DFT results

We ran DFT-r2SCAN on an O atom (bonded to 1 Ga and 2 Zn; 3.84 Å from the defect) at an O vacancy (charge 0; the missing O was bonded to 2 Ga and 1 Zn; nearest metals Ga at 1.6 Å, Ga at 1.7 Å, Zn at 2.7 Å, Ga at 3.4 Å and Zn at 3.5 Å) in amorphous In-Ga-Zn-O (In:Ga:Zn = 2:3:1) (remark: not checked against measurements; a learned potential made the glass; with the core hole its sign may differ) and found that its initial-state O 1s binding energy relative to the average for oxygen in the defect-free film is -0.59 eV and its initial-state contribution to the O 1s binding energy shift, referenced to the same atom with no defect present is -0.11 eV. When an O atom (bonded to 2 In and 1 Ga; 3.29 Å from the defect) at an O vacancy holding one H (charge -1; as H on metal; the missing O was bonded to 2 In and 1 Ga; nearest metals In at 1.6 Å, Ga at 1.8 Å, In at 2.2 Å, In at 3.5 Å and In at 3.5 Å) in amorphous In-Ga oxide (In:Ga = 2:1) is calculated with DFT-r2SCAN (remark: not checked against measurements; a learned potential made the glass; it may ionize in a larger cell; metals trap two of the electrons, and in HSE06 such forms are almost never as stable as charge +1; without the cell's charged background, about 0.2 eV higher per unit of positive charge; with the core hole its sign may differ), the initial-state O 1s binding energy relative to the average for oxygen in the defect-free film is -0.29 eV and the initial-state contribution to the O 1s binding energy shift, referenced to the same atom with no defect present is -0.03 eV.